- AsCs2H4P (Imm2, no. 44): r2SCAN-L formation energy -0.36 eV/atom
- Ta2TiC3 (Immm): SG4 formation energy -0.81 eV/atom
- Au4BP (P4/mmm): DFT-HSE06 (remark: doubtful: it includes the strain energy of another functional's geometry) formation energy 0.54 eV/atom
- SSeTe2Zn4 (I-42m, no. 121): DFT-HSE06 (remark: doubtful: it includes the strain energy of another functional's geometry) formation energy -0.71 eV/atom
- LuN2Ta (P63/mmc, no. 194): DFT-PBEsol formation energy -1.69 eV/atom
- Mo3NiRu2 (P-6m2, no. 187): RPA@r2SCAN formation energy 0.13 eV/atom
- Al4AsGaInN5 (Cm, no. 8): PET-OMat-S (machine-learned potential) formation energy -0.77 eV/atom
- MgHg3S4 (C2/m): DFT (LDA) (remark: doubtful: it includes the strain energy of another functional's geometry) formation energy -0.49 eV/atom
- BaIrNiZn (R3m, no. 160): DFT-PBEsol formation energy -0.16 eV/atom
- Al3AuLa (I4mm, no. 107): PET-OMat-S (machine-learned potential) formation energy -0.67 eV/atom
- PdSn3Sr (I4mm, no. 107): AM05 formation energy -0.60 eV/atom
- ilmenite-type O3SnZn: r2SCAN+rVV10 formation energy -1.79 eV/atom